DFT results

Compound	Space group	System	Method	Remark	Quadrupole coupling eQVzz/h of ²⁷Al [MHz]	Net spin on the atom (in its Voronoi cell) [electrons]
wurtzite AlN	P63mc	B on Al's site next to B on Al's site, charge +1, spin 1/2, about C1 symmetry, nucleus: Al with 4 N at 1.85 to 1.96 Å, 1.96 Å from the atom with the most spin	r²SCAN on HSE06 geometries	-	6.50	-0.001
theta-Al2O3	-	Ga_Al-Mg_Al, charge 0, spin 1/2, on the Al site with 4 O at a mean 1.77 Å and the Al site with 6 O at a mean 1.93 Å, about C1 symmetry, nucleus: Al with 4 O at 1.73 to 1.82 Å, 1.82 Å from the atom with the most spin	r²SCAN on HSE06 geometries	HSE06, which gave the structure, may spread the hole too far	8.51	-0.004